1. titanium palladium nickel silicide Ti₂PdNiSi₄ (space group #6): MACE-MPA-0 (machine-learned potential) (remark: doubtful: it relaxed to a cell whose proportions differ from the given one's by over 8%) formation energy per atom -0.42 eV per atom
2. B₆N₅As (space group #155): rVV10 harmonic average of the effective mass of holes over crystal directions 0.432 m_0
3. InGa₂B₂As₅ (space group #119): PBE+D3(BJ) (remark: doubtful: the gap is so narrow that the bands may be inverted) harmonic average of the effective mass of holes over crystal directions 0.077 m_0
4. Si₂GeO₆ (space group #21), +2% (100) biaxial strain: PBE+D3(BJ) calculated direct band gap 4.446 eV
5. SnGeTe₂, 2D sheet: DFT (PBEsol) calculated direct band gap 0.733 eV
6. Cr₄ZnSiC₂ (space group #187): DFT (PBE) DOS near E_F (about ±0.2 eV) 0.688 states/eV per atom
7. hafnium zirconium titanium nitride Hf₂Zr₃TiN₆ (space group #8), +0.5% (001) biaxial strain: DFT (PBE) DOS near E_F (about ±0.4 eV) 0.349 states/eV per atom
8. indium gallium aluminum sulfide In₂GaAlS₆ (space group #187): PBE+D3(BJ)-ATM (remark: without LO-TO splitting) highest Γ-point phonon frequency 440 cm^-1